Compound; Symmetry; Functional; Modulus of the manganese nuclear quadrupole coupling e²Qq/h [MHz]; Frequency of the uppermost Mn NQR line [MHz]; Arsenic electric field gradient (Vzz) [×10²¹ V/m²]; η of the EFG at As; Modulus of the arsenic nuclear quadrupole coupling e²Qq/h [MHz]; Frequency of the uppermost As NQR line [MHz]
MnCoAsO6; C2/c, #15; r²SCAN+U; 7.85; 2.24; -1.85; 0.92; 13.9; 7.90